formula, symmetry, functional, remark, result
Ba2CaS3, #71, r2SCAN+rVV10, -, electron density of states mass 0.70 m_e; effective density of conduction states at 300 K 1.5e+19 per cm³; distance to the next conduction band 0.66 eV; hole mass 0.94 m_e; hole density of states mass 2.4 m_e; effective density of valence states at 300 K 9.3e+19 per cm³
Rb2CuAuI6, #12, r2SCAN+rVV10, -, nearest neighbours (Cu–I) 2.47 Å; nearest neighbours (Au–I) 2.68 Å; nearest neighbours (Rb–I) 3.65 Å
NbCo4Au, F-43m, DFT-r2SCAN, -, "sizes of spin moments (with spin-orbit coupling, Nb) 0.61 μB; sizes of spin moments (with spin-orbit coupling, Co) 1.82 μB; net spin moment (with spin-orbit coupling) 6.03 μB per formula unit"
CuAgAl2, #123, DFT-r2SCAN, -, absorption of a small sphere in water (400 to 700 nm) 13 μm²/μm³; absorption of a small sphere in water (700 to 1350 nm) 2.1 μm²/μm³
CaRh4As2, #136, DFT-r2SCAN, "metallic, and in good metals electrons carry most of the heat", bulk over shear modulus 2.81; longitudinal sound speed 5.36 km/s; transverse sound speed 2.63 km/s; mean sound speed 2.95 km/s; Debye temperature 347 K; minimum lattice thermal conductivity 0.92 W/(m K)
Mg8PtZn2, #12, DFT-r2SCAN, -, reflectance (450 nm) 78 %; reflectance (550 nm) 78 %; reflectance (633 nm) 79 %; reflectance (650 nm) 79 %
Cu10ZnAl6, P-31m, DFT-r2SCAN, -, unscreened plasma energy of free electrons 5.76 eV; least unscreened plasma energy over polarisations 5.49 eV; lowest plasmon 15.86 eV; plasmonic quality −ε1/ε2 at 633 nm 0.18; sunlight absorbed by an opaque piece 30 %; daylight through a 10 nm film 20 %
AgAu5Zn, #123, DFT-r2SCAN, -, permittivity at 633 nm (ε1) -18; permittivity at 633 nm (ε2) 4.5